rev-vdW-DF2 gives CO adsorbed on the Mo(321) surface (remark: this method missed its lab check on binding energies) a harmonic free energy of adsorption at 10 Pa and 200 °C of -1.07 eV, a harmonic free energy of adsorption at 10 Pa and 300 °C of -0.84 eV and a harmonic free energy of adsorption at 10 Pa and 400 °C of -0.60 eV.